HSE06 ΔSCF on r²SCAN+rVV10 geometries gives a C atom (bonded to 2 H, O and C; one of 5 alike) of intact adsorbed Ta(OEt)5 on (101)-oriented α-cristobalite SiO₂ with a single-silanol surface concentration of 4.9 × 10¹⁴ cm⁻² (at a coverage of 0.61/nm²) (remark: not checked against measurements) a core-level C 1s binding-energy shift (relative to C bonded to 2 H, O and C in gaseous Ta(OEt)5) of -0.31 eV.
r²SCAN ΔSCF on r²SCAN+rVV10 geometries gives a C atom (in C8H11O2Si; bonded to 3 H and O; one of 2 alike) of the adsorbed product of the step O-H* + SiPh(OMe)3 → O-SiPh(OMe)2* + MeOH on hydroxylated alpha-phase Al₂O₃ (0001) with 15.3 × 10¹⁴ bridging OH groups per cm² (at a coverage of 0.73/nm²) (remark: not checked against measurements; the product may have lower forms) a core-level C 1s binding-energy shift (relative to C bonded to 3 H and O in gaseous SiPh(OMe)3) of -0.97 eV, an initial-state part of the C 1s shift (relative to C bonded to 3 H and O in gaseous SiPh(OMe)3) of -0.11 eV and a final-state (screening) part of the C 1s shift (relative to C bonded to 3 H and O in gaseous SiPh(OMe)3) of -0.86 eV.
RPBE ΔSCF on r²SCAN+rVV10 geometries predicts that a C atom (bonded to 3 H and N; C-N 1.46 Å; one of 8 alike) of intact adsorbed Ta(NMe2)5 on Ir(111)-(2×2) with 0.25 ML of O in fcc sites (at a coverage of 0.98/nm²) (remark: not checked against measurements; at best metastable, as a reacted form is lower) has a C 1s binding energy shift relative to C bonded to 3 H and N in gas-phase Ta(NMe2)5, with the work function of the adsorbate-free surface added of 0.31 eV.
RPBE ΔSCF on r²SCAN+rVV10 geometries gives a C atom (bonded to H, 2 C and Ru, and to Ru of the surface) of intact adsorbed (benzene)(1,3-cyclohexadiene)ruthenium on Ru(0001)-p(2×2)-O (θ = 1/4, hcp sites) (at a coverage of 0.99/nm²) (remark: not checked against measurements) a core-level C 1s binding-energy shift (relative to C bonded to H, 2 C and Ru in gaseous Ru(C6H6)(chd), 1.42, 1.43 and 2.13 Å from its heavy neighbours, after adding the adsorbate-free surface's work function) of -0.25 eV.
r²SCAN ΔSCF on r²SCAN+rVV10 geometries predicts that a C atom (in C12H30HfN3; bonded to 3 H and C; one of 6 alike) of the adsorbed product of the step Si-H* + Hf(NEt2)4 → Si-Hf(NEt2)3* + HNEt2 on dimerized Si(100) (2×1) with a monolayer of H, one on each dimer atom (at a coverage of 0.85/nm²) (remark: not checked against measurements; the product may have lower forms) has a core-level C 1s binding-energy shift (relative to C bonded to 3 H and C in gaseous Hf(NEt2)4) of -0.09 eV, an initial-state part of the C 1s shift (relative to C bonded to 3 H and C in gaseous Hf(NEt2)4) of 0.88 eV and a final-state (screening) part of the C 1s shift (relative to C bonded to 3 H and C in gaseous Hf(NEt2)4) of -0.97 eV.
PBEsol ΔSCF on r²SCAN+rVV10 geometries gives a C atom (bonded to 2 F and C, and to O of the surface) of intact adsorbed hexafluorobutadiene on hydroxylated (-111) surface of monoclinic HfO₂ with 2.3 terminal and 2.3 bridging OH groups per nm² (at a coverage of 0.76/nm²) (remark: not checked against measurements; a bond of the surface opens) a C 1s binding energy minus that of C bonded to 2 F and C in gaseous C₄F₆ of -0.65 eV.